| compound | space group | system | method | remark | result |
|---|---|---|---|---|---|
| CuNbVO6 | P1 | - | hybrid DFT (HSE06) | doubtful | harmonic mean of the directional hole effective masses 2.724 m_0 |
| Fe2CoSi | I-4m2 | - | DFT (LDA) | - | computed band-gap energy 0.00 eV |
| ScRhPt2 | P4/mmm | +2% strain along [100], no Poisson relaxation | DFT-PBEsol | - | lowest optical phonon frequency at Γ (imaginary shown as negative) 117.4 1/cm |
| CdInAsS | R3m | - | PET-MAD-S 1.6 (machine-learned potential) | - | c44 17.45 GPa; Poisson's ratio νH in the Hill approximation 0.341; polycrystalline longitudinal elastic wave velocity vl 4.024 km/s; vt (polycrystal) 1.979 km/s; θD^el 220.5 K |
| HfSn2 | Cmcm | biaxial ε∥ = -0.75%, (001) plane | DFT (r2SCAN) | - | volume per atom 22.5 Å³ per atom |
| Cd4HgS5 | R3m | - | WC | - | CBM effective mass 0.08 m_0 |
| Si2S3O | C2 | biaxial ε∥ = +2%, (010) plane | PET-OMAD-S (machine-learned potential) | without LO-TO splitting | highest-frequency Γ mode without LO–TO splitting 933 1/cm |
| rhombohedral graphite (C) | R-3m | -2.4% biaxial strain in the (0001) plane, other dimensions held | r²SCAN+rVV10 | - | E_strained − E_unstrained 43.47 meV per atom; average of the two in-plane principal stresses (tension taken as positive) -34.75 GPa |
| Cd4MgS5 | I-4m2 | - | hybrid DFT (HSE06) | without LO-TO splitting | highest-frequency Γ mode without LO–TO splitting 363 1/cm |
| Sr2Li2SiGe | P4mm | - | hybrid DFT (HSE06) | - | volume per atom 24.5 Å³ per atom |
| AgAuAlAsS4 | P1 | - | hybrid DFT (HSE06) | doubtful: it relaxed to a cell whose proportions differ from the given one's by over 8% | K0 20 GPa |
| NbRuPtAl | I-4m2 | - | SevenNet-l3i5 (machine-learned potential) | - | lowest optical phonon frequency at Γ (imaginary shown as negative) 76.19 1/cm |
| Ba2Sc2O5 | C2/m | - | r²SCAN+D3(BJ) | - | volume per atom 16.3 Å³ per atom |
| Ca3Ag | P-6m2 | - | DFT-PBEsol | - | density of electronic states g(E) within roughly 0.2 eV on either side of the Fermi level 0.871 states/eV per atom; GH 8.24 GPa; Young's modulus (Voigt–Reuss–Hill average) 21.93 GPa; c11 27.18 GPa; c12 18.84 GPa; c13 14.22 GPa |
| Ti2MoCu | Fm-3m | - | MVS | - | density of electronic states g(E) within roughly 0.2 eV on either side of the Fermi level 0.775 states/eV per atom; average Fermi velocity 3.675 10⁵ m/s |
| In3GaSeS3 | Pm | biaxial ε∥ = -3%, (001) plane | DFT (r2SCAN) | without LO-TO splitting | highest-frequency Γ mode without LO–TO splitting 342 1/cm |